Calculated properties

DFT (PBEsol) gives Li4O6TiZr (C2) an isotropic shear modulus μ (Hill approximation) of 77.91 GPa, a polycrystalline Young's modulus (Hill) of 192.7 GPa, a highest zone-center phonon frequency of the computed cell of 711.5 cm-1, a mixing energy relative to Li2TiO3 and Li2ZrO3 in the C2/c structure of 5.562 meV per atom, a ν_H of 0.237 and a longitudinal sound velocity v_l (polycrystalline) of 7.575 km s⁻¹.
MACE-MPA-0 (machine-learned potential) predicts that BaInAgSSe2 (Cmcm) has an isotropic shear modulus μ (Hill approximation) of 15.47 GPa, a polycrystalline Young's modulus (Hill) of 40.69 GPa, a highest zone-center phonon frequency of the computed cell of 232.3 cm-1, a ν_H of 0.316, a longitudinal sound velocity v_l (polycrystalline) of 3.132 km s⁻¹ and a transverse wave speed c_T in a polycrystalline solid of 1.626 km s⁻¹.
MACE-MPA-0 (machine-learned potential) gives Ca2Cu3O5 (Cmmm) an isotropic shear modulus μ (Hill approximation) of 45.63 GPa, a polycrystalline Young's modulus (Hill) of 120.6 GPa, a ν_H of 0.321, a longitudinal sound velocity v_l (polycrystalline) of 6.008 km s⁻¹, a transverse wave speed c_T in a polycrystalline solid of 3.083 km s⁻¹ and a Debye characteristic temperature from elastic data of 447.4 K.
PET-OMat-S+D3(BJ) (machine-learned potential) predicts that HgMgTe4Zn2 (P3m1) has an isotropic shear modulus μ (Hill approximation) of 15.75 GPa, a polycrystalline Young's modulus (Hill) of 42.04 GPa, a C11 of 63.86 GPa, a C12 of 35.57 GPa, a C13 of 25.18 GPa and a C33 of 82.31 GPa.
MACE-MPA-0 (machine-learned potential) gives Al2CrRu3 (Cmmm) an isotropic shear modulus μ (Hill approximation) of 129.1 GPa, a polycrystalline Young's modulus (Hill) of 327.1 GPa, a ν_H of 0.267, a longitudinal sound velocity v_l (polycrystalline) of 6.939 km s⁻¹, a transverse wave speed c_T in a polycrystalline solid of 3.915 km s⁻¹ and a Debye characteristic temperature from elastic data of 545.3 K.
DFT (PBEsol) predicts that Br4HgTi2 (C2/m) has an isotropic shear modulus μ (Hill approximation) of 9.68 GPa, a polycrystalline Young's modulus (Hill) of 23.83 GPa, a ν_H of 0.232, a longitudinal sound velocity v_l (polycrystalline) of 2.302 km s⁻¹ and a transverse wave speed c_T in a polycrystalline solid of 1.360 km s⁻¹.
PET-OMAD-S (machine-learned potential) predicts that Sc4AsSe4 (I4/m) has an isotropic shear modulus μ (Hill approximation) of 42.50 GPa, a polycrystalline Young's modulus (Hill) of 104.3 GPa, a C11 of 137.1 GPa, a C12 of 25.16 GPa, a C13 of 21.79 GPa and a C33 of 163.8 GPa.
DFT (r2SCAN) predicts that BiGdO4 (P21/c) has an isotropic shear modulus μ (Hill approximation) of 58.87 GPa, a polycrystalline Young's modulus (Hill) of 153.3 GPa, a largest atomic spin magnetic moment of 6.917 μ_B, a ν_H of 0.302, a longitudinal sound velocity v_l (polycrystalline) of 4.898 km s⁻¹ and a transverse wave speed c_T in a polycrystalline solid of 2.610 km s⁻¹.
SevenNet-l3i5 (machine-learned potential) gives Cu2Rb2S4Zr (C2/m) an isotropic shear modulus μ (Hill approximation) of 22.50 GPa, a polycrystalline Young's modulus (Hill) of 57.62 GPa, a ν_H of 0.280, a longitudinal sound velocity v_l (polycrystalline) of 4.152 km s⁻¹, a transverse wave speed c_T in a polycrystalline solid of 2.294 km s⁻¹ and a Debye characteristic temperature from elastic data of 270.3 K.
SevenNet-0 (machine-learned potential) gives Co4MoNb (P-3m1) an isotropic shear modulus μ (Hill approximation) of 40.40 GPa, a polycrystalline Young's modulus (Hill) of 114.1 GPa, a C11 of 285.2 GPa, a C12 of 178.2 GPa, a C13 of 181.9 GPa and a C33 of 292.0 GPa.
MACE-MPA-0 (machine-learned potential) predicts that BaSr2CaSb2O (I4mm) has an isotropic shear modulus μ (Hill approximation) of 21.92 GPa, a polycrystalline Young's modulus (Hill) of 54.39 GPa, a C11 of 72.31 GPa, a C12 of 21.83 GPa, a C13 of 20.21 GPa and a C33 of 50.19 GPa.
PET-MAD-S 1.6 (machine-learned potential) predicts that BiCd2Sb3Sn2 (C2) has an isotropic shear modulus μ (Hill approximation) of 17.94 GPa, a polycrystalline Young's modulus (Hill) of 46.88 GPa, a highest zone-center phonon frequency of the computed cell of 178.5 cm-1, a mixing energy relative to CdSnBi2 and CdSnSb2 in the I-42d structure of 1.692 meV per atom, a ν_H of 0.307 and a longitudinal sound velocity v_l (polycrystalline) of 3.266 km s⁻¹.